Compound	Space group	Case	Method	Remark	Result
PhNH2 on bare Al(111)	-	coverage 0.91 per nm², intact	rev-vdW-DF2	the same calculation in r2SCAN+rVV10 missed its lab check	adsorption energy, defined as E(adsorbate/surface) − E(surface) − E(free adsorbate) -0.89 eV
amorphous Al₂O₃ (7.2 F nm⁻²)	-	reaction Al(HCOO)2* + F* + HCOOH(g) → Al(HCOO)3* + HF(g) at a top Al atom (originally bonded to 2 O and 2 F), 1.11 nm² cell	ωB97M-V//r2SCAN+rVV10	not checked against measurements; a state may be metastable; one patch of a glass that a learned potential made; the surface is metastable, as it has a lower form	ligand uptake energy (negative = exothermic) -0.20 eV
In-Ga-O in the amorphous phase (In:Ga at. ratio 3:1)	-	O atom (bonded to 1 In and 2 Ga; 3.98 Å from the defect) at an O vacancy (charge +2; the missing O was bonded to 4 In and 1 Ga; nearest metals Ga at 2.2 Å, In at 2.2 Å, In at 2.4 Å, In at 2.5 Å and In at 2.6 Å)	r2SCAN	not checked against measurements; a learned potential made the glass; includes a lasting rearrangement of the glass; without the cell's charged background, about 0.2 eV higher per unit of positive charge; with the core hole its sign may differ	initial-state O 1s core-level binding energy shift relative to the O average in the defect-free film 0.67 eV; initial-state O 1s core-level shift (CLS) from the same atom's binding energy in the pristine structure 0.31 eV
Rh₇B₃	No. 186	r2SCAN structure	r2SCAN + SOC + Boltzmann transport with a constant mean free path	the same calculation in r2SCAN missed its lab check	normal Hall coefficient at 295 K (low field along a, negative for n-type conduction) 0.189 ×10⁻¹⁰ m³/C; normal Hall coefficient at 295 K in a weak magnetic field parallel to c (negative for n-type conduction) 2.71 ×10⁻¹⁰ m³/C; directionally averaged low-field Hall coefficient R0 at T = 295 K 1.03 ×10⁻¹⁰ m³/C
bare W(110)	-	reaction [C4H4S]* + Mo(CO)6 → [C4H4S]Mo(CO)5* + CO at a full inhibitor layer of thiophene (bound by thiophene → C4H4S*; 2.7 per nm²), 1.48 nm² cell, gas at 10 Pa	transition-state theory on rev-vdW-DF2//r2SCAN+rVV10	not checked against measurements; from a constrained structure, not a true saddle; other bonds change too; the top may be a constrained point on the way into the layer; with estimated vibrations	log10 of the net turnover frequency in s⁻¹ at 150 °C, neglecting competing reactions -5.8; log10 of the net turnover frequency in s⁻¹ at 250 °C, neglecting competing reactions -5.1; log10 of the net turnover frequency in s⁻¹ at 350 °C, neglecting competing reactions -4.6
reduced-density amorphous InGaZnO₄ (ρ = 5.24 g cm⁻³)	-	O atom (bonded to 1 In, 2 Ga and 1 Zn; 3.06 Å from the defect) at an O vacancy holding one H (charge -1; as H on metal; the missing O was bonded to 1 Ga and 2 Zn; nearest metals Zn at 1.3 Å, Zn at 1.6 Å, Ga at 1.7 Å, In at 3.1 Å and Zn at 3.5 Å)	r2SCAN	not checked against measurements; a learned potential made the glass; metals trap two of the electrons, and in HSE06 such forms are almost never as stable as charge +1; without the cell's charged background, about 0.2 eV higher per unit of positive charge; with the core hole its sign may differ	initial-state O 1s core-level binding energy shift relative to the O average in the defect-free film -0.17 eV; initial-state O 1s core-level shift (CLS) from the same atom's binding energy in the pristine structure -0.02 eV
a-Si₃N₄ slab terminated by NH₂ (4.3 nm⁻²) and NH (4.3 nm⁻²)	-	reaction N-H* + Zr(NMe2)4 → N-Zr(NMe2)3* + HNMe2 (Zr(NMe2)4 = tetrakis(dimethylamido)zirconium), 1.16 nm² cell, gas at 10 Pa	transition-state theory on ωB97M-V//r2SCAN+rVV10	r2SCAN+rVV10 missed its lab check on sticking probabilities; crowded by its periodic images; its edge-sharing tetrahedra may be unusually reactive; one patch of a glass that a learned potential made; the slab has a lower form	Arrhenius activation energy for reaction from the adsorbed state (250 °C) 0.25 eV; log10(k/s⁻¹) from the adsorbed state at 250 °C 8.0; log10 of the reactive sticking coefficient at 250 °C -1.3
Ir single atom on suspended monolayer h-BN containing a four-atom vacancy cluster (N + 3 nearest neighbours)	-	where it lands, in a periodic sheet of 68 atoms	HSE06+rVV10 on r2SCAN+rVV10 geometries	-	HOMO level, with the atom-side vacuum level as zero -6.48 eV; E_LUMO − E_vac (atom side) -5.26 eV
Ga-Zn-O in the amorphous phase (Ga:Zn at. ratio 1:1)	-	Ga atom (bonded to 4 O at 1.78 to 1.90 Å), defect-free, quenched sample 1	r2SCAN with semicore states	such values missed their lab check; a learned potential made the glass	⁷¹Ga quadrupolar coupling constant C_Q -24.8 MHz
m-HfO₂	-	ruthenium interstitial defect, charge +2, spin 1, about Ci symmetry, nucleus: Hf with 7 O at 2.03 to 2.23 Å, 3.8 Å from the atom with the most spin, mean of 2 alike	PBEsol on HSE06 geometries	hardly checked against measurements for such a metal; the ground state is unsure; the isotropic part lacks core polarization	Hf-177 isotropic HFCC 4.85 MHz; axial hyperfine constant b of hafnium-177 with A∥ = a + 2b 0.57 MHz
α-cristobalite SiO2(101) with 4.9 single silanols per nm²	-	O atom (in a molecule with no bond to the surface; bonded to S; accepting 2 H bonds from O) of intact adsorbed MeSO3H, coverage 0.61 per nm²	PBEsol ΔSCF on r2SCAN+rVV10 geometries	its lab check passed, but had no case like this	O 1s XPS binding energy referred to the vacuum level of the surface before adsorption and calibrated to a single measured peak 538.02 eV; O 1s binding energy shift relative to the substrate peak 0.08 eV
gaseous SiCl(OH)3	-	name: chlorotrihydroxysilane	PBE0-D3(BJ)//ωB97X-D3(BJ)	not checked against measurements; the ion is at best metastable	adiabatic electron affinity (anion is a weakly bound complex of fragments) -0.14 eV; vertical detachment energy (VDE) of the anion as a loosely bound fragment complex 4.04 eV
amorphous In-Ga-Zn oxide (In:Ga:Zn = 1:4:1)	-	O atom (bonded to 1 In and 2 Ga; 3.21 Å from the defect) at an O vacancy (charge 0; the missing O was bonded to 1 In and 2 Ga; nearest metals Ga at 1.3 Å, Ga at 1.7 Å, In at 2.5 Å, Ga at 3.1 Å and Ga at 3.4 Å)	r2SCAN	not checked against measurements; a learned potential made the glass; with the core hole its sign may differ	initial-state O 1s core-level binding energy shift relative to the O average in the defect-free film 0.09 eV; initial-state O 1s core-level shift (CLS) from the same atom's binding energy in the pristine structure -0.10 eV
reaction AlCpCl* → AlCl* + (Cp)* on Al-terminated γ-TiAl(110)	-	-	rev-vdW-DF2	this method puts whole depositions too far uphill	reaction energy at infinite separation of the adsorbed species 0.26 eV
non-polar orthorhombic (Pbcn) HfO2 with Mn on 6.25% of the cation sites and compensating vacancies on 3.12% of the O sites	-	stress-free, one quasi-random Hf30Mn2O62 cell	HSE06 on r2SCAN+rVV10 geometries	not checked against measurements	ΔE vs. Pca2_1 37.0 meV per formula unit
borosilicate glass with an atomic ratio B:Si = 4:15 (modeled as Si₃₀B₈O₇₂)	-	reaction Si-O + H2O → Si-OH + H-O of one molecule with one Si-O bond, at one 1.62 Å bond picked as typical, with the attacked Si bonded to 4 O, and the leaving O to 2 Si at an angle of 136° to the bond	r2SCAN on r2SCAN+rVV10 geometries	not checked against measurements; the glass is a bond-switching model	pre-reactive complex energy relative to the separated reactants (free molecule and empty glass) 0.11 eV
polar orthorhombic ZrO₂ (space group Pca2_1) with 6.25% of the cations replaced by La and 6.25% by Nb	-	(001) film at -2% biaxial strain, one quasi-random Zr28La2Nb2O64 cell, single domain, axis 1 the long one and 3 along the polarization as counted from fluorite	r2SCAN+rVV10	not checked against measurements	elastic stiffness constant C11 411 GPa; elastic stiffness constant C22 383 GPa; elastic stiffness constant C33 383 GPa; elastic stiffness constant C23 147 GPa; elastic stiffness constant C13 136 GPa; elastic stiffness constant C12 186 GPa
perovskite-type CaTiO₃ in which zirconium replaces 6 of the titanium atoms in 8 formula units	-	one quasi-random cell, stress-free, space group P21, pseudocubic axes a ≤ b ≤ c	LDA	the same calculation in r2SCAN+rVV10 missed its lab check; the cell is polar, so this may be a frozen ferroelectric's response	frequency of the soft mode polarized along a 197 1/cm; wavenumber of the soft transverse optical phonon polarised along b 121 1/cm; soft TO mode frequency for E ∥ c 72 1/cm; relative contribution of the soft mode to the lattice dielectric constant along a 0.30; soft-mode fraction of the ionic dielectric constant along b 0.10; proportion of the ionic dielectric response along c arising from the soft phonon 0.14
gaseous In(O2CH)2	-	name: bis(formato)indium	ωB97M-V//ωB97X-D3(BJ)	-	In 5s contribution to the orbital occupied by the extra electron at the optimized anion geometry 49 %; O 2p contribution to the orbital occupied by the extra electron at the optimized anion geometry 25 %; In 5p contribution to the orbital occupied by the extra electron at the optimized anion geometry 19 %; root-mean-square orbital radius r_rms of the excess electron (relaxed anion) 2.1 Å
cluster of 4 Zn atoms on Si(111) terminated by a single H on each top Si atom	-	unreacted with the surface	HSE06+D3(BJ)//r2SCAN+rVV10	the same calculation in r2SCAN+rVV10 missed its lab check	energy of the heaped or upright form less the flat-lying form -0.07 eV
aqueous Si(OSiH₃)₃-NHSiH₃ + HF reaction (Si–N cleavage, silicon oxynitride cluster model)	-	3 further explicit waters, etchant at 1 mol/L, associative path	PBE0-D3(BJ)/SMD//B3LYP-D4	this method missed its lab check; ωB97M-V's Si-N barriers are far below those from measured etch rates	ΔG‡(25 °C, largest rise from reactants or any earlier minimum) 61.0 kJ/mol; log10 k (Eyring, per bond, k in s⁻¹, 25 °C, 1 M etchant) 2.1
4H-SiC	P63mc	interstitial H, 4H polytype, charge -1, atom: Si with 1 H at 1.79 Å and 4 C at 1.89 to 1.96 Å, 1.8 Å from the defect	HSE06 ΔSCF on r2SCAN geometries	such values missed their lab check; the frozen core may make Si's shifts 10 to 20% too large	Si 2p binding energy shift with respect to the corresponding site in the pristine bulk -0.51 eV; ΔEB(Si 2p) relative to the perfect-crystal Si site average -0.49 eV
LiGe	No. 88	r2SCAN structure	HSE06 + Boltzmann transport with a constant mean free path	the same calculation in r2SCAN missed its lab check; its Fermi surface is small, so slight doping could change this greatly; a component's sign depends on the scattering that is assumed	normal Hall coefficient at 295 K (low field along a, negative for n-type conduction) -89.5 ×10⁻¹⁰ m³/C; normal Hall coefficient at 295 K in a weak magnetic field parallel to c (negative for n-type conduction) -103 ×10⁻¹⁰ m³/C; directionally averaged low-field Hall coefficient R0 at T = 295 K -94.0 ×10⁻¹⁰ m³/C
dissociative attachment process e + SbHF → F + SbH⁻ in the gas phase	-	-	B2GP-PLYP-D3(BJ)//ωB97X-D3(BJ)	not checked against measurements	reaction threshold energy from thermochemistry at 0 K 3.01 eV